[HSE06+D3] AsOF (Cc, #9), under biaxial strain of +2% in the (100) plane: longest F bond length in the first coordination shell = 1.778 Å
[HSE06+D3] C18H10F6 (P-1), at 2 GPa: longest F bond length in the first coordination shell = 1.347 Å, volumetric strain = -11.28 %
[HSE06+D3] α-carbon tetrafluoride (C2/c, #15), at 2 GPa: longest F bond length in the first coordination shell = 1.324 Å, volumetric strain = -14.19 %
[HSE06+D3] C10H4F2O2S (Pnma), at 6 GPa: longest F bond length in the first coordination shell = 1.346 Å, volumetric strain = -20.43 %